Calculated properties

Calculations on IrRuNa2O6 (C2/m) with r2SCAN+rVV10 yield a density of 6.61 g/cm3, a formation energy with respect to competing phases of 31 meV per atom, an atomization energy per atom of 4.67 eV per atom and a D(EF) of 0.32 per eV per atom. Calculations on NaMn2AsTe (I4mm) with DFT-r2SCAN yield a density of 4.47 g/cm3 and an atomization energy per atom of 3.18 eV per atom. Calculations on Mn2CsF6 (Imma) with r2SCAN+U yield a density of 3.97 g/cm3 and a formation energy with respect to competing phases of -12 meV per atom. With r2SCAN+rVV10, we obtain for V2SrO6 (C2/m) a density of 3.53 g/cm3, a formation energy with respect to competing phases of 55 meV per atom and an atomization energy per atom of 6.02 eV per atom. Calculations on CoNiAg2F6 (P21/c) with DFT-PBE yield a density of 5.77 g/cm3, a formation energy with respect to competing phases of 21 meV per atom and an atomization energy per atom of 3.58 eV per atom. With DFT-r2SCAN, we obtain for BePd3Mn (Pm-3m) a density of 8.68 g/cm3, a formation energy with respect to competing phases of 283 meV per atom, an atomization energy per atom of 4.10 eV per atom and a D(EF) of 0.06 per eV per atom. With DFT-r2SCAN, we obtain for EuPd2Ga (Cmcm) a density of 9.24 g/cm3, a formation energy with respect to competing phases of 67 meV per atom, an atomization energy per atom of 4.05 eV per atom and a D(EF) of 0.64 per eV per atom. With r2SCAN+U, we obtain for UCaBa2O6 (Fm-3m) a density of 6.54 g/cm3 and a formation energy with respect to competing phases of 28 meV per atom. As measured, NiB (CrB type, Cmcm) has a density of 7.13 g/cm³. Calculations on NiB (P63/mmc) with DFT-PBE yield a density of 6.72 g/cm3, a formation energy with respect to competing phases of 138 meV per atom, an atomization energy per atom of 5.61 eV per atom and a D(EF) of 0.50 per eV per atom. Calculations on Co2KF7 (P21/c) with DFT-r2SCAN yield a density of 3.47 g/cm3, a formation energy with respect to competing phases of 45 meV per atom and an atomization energy per atom of 3.99 eV per atom. Calculations on Ta2Hf2N3 (R-3m) (spin polarisation off) with DFT-r2SCAN yield a density of 14.61 g/cm3, an atomization energy per atom of 7.59 eV per atom and a D(EF) of 0.37 per eV per atom. Calculations on BiAgBa (P63/mmc) with DFT-PBE yield a density of 7.37 g/cm3, a formation energy with respect to competing phases of -83 meV per atom, an atomization energy per atom of 3.00 eV per atom and a D(EF) of 0.021 per eV per atom. With DFT-HSE06, we obtain for Ba3Er2O6 (C2/m) a density of 6.87 g/cm3 and a formation energy with respect to competing phases of 192 meV per atom. Calculations on Mn2NiTeO6 (P21/c) with r2SCAN+U yield a density of 6.03 g/cm3. With r2SCAN+U, we obtain for Ni9O10 (P-1) a density of 6.35 g/cm3. Calculations on matlockite-type SrBrF (P4/nmm) with DFT-r2SCAN yield a density of 4.71 g/cm3 and a formation energy with respect to competing phases of -60 meV per atom.